Calculated properties

YPd2Cu2Ag [Imm2]
functional: r²SCAN
average volume per atom: 16 Å³ per atom

NpAl4 [Imma, No. 74]
functional: r²SCAN
average volume per atom: 19 Å³ per atom

La2Pd4AuSi3 [P-4m2, No. 115]
functional: r²SCAN
average volume per atom: 19 Å³ per atom

InTaVO6 [C2/c, No. 15]
functional: r2SCAN+U
average volume per atom: 11 Å³ per atom